DFT results

formula; symmetry; case; method; remark; result
Sr2BiI; -; (11-20) film, about 10 Å thick (on the ordered crystal's own axes), with As for the outermost Bi; DFT (PBEsol); -; theoretical band gap 1.02 eV
Pt2SSe3; Cm, #8; two-dimensional structure, 2 monolayers; DFT-LDA; doubtful; ionization potential 5.60 eV
CaLa5; P4/mmm; Zr substituting for Ca, 1 in 4; SevenNet-l3i5 (machine-learned potential); -; substitution energy 0.84 eV
(100)-oriented Ag3Cu surface; P4/nmm, #129; 7.1 Å slab; r2SCAN meta-GGA; -; density of states within about 0.2 eV of the Fermi level 0.285 states/eV per atom
W3VS6Se2; Imm2, #44; neutral S-on-Se antisite (S_Se), supercell size: 24 atoms, reference: pure elements; r²SCAN+D3(BJ); -; formation energy -0.58 eV
body-centered tetragonal protactinium; -; -; DFT (PBEsol); -; density of states within about 0.4 eV of the Fermi level 2.312 states/eV per atom
LaCN2F; -; (110) thin film, slab thickness of about 13 Å, surface indexed in the ordered cell; HSEsol; -; theoretical smallest direct gap 4.372 eV
NiCu4Ag2Zn; P4/mmm, #123; -; mBEEF; doubtful: it includes the strain energy of another functional's geometry; formation energy 0.07 eV per atom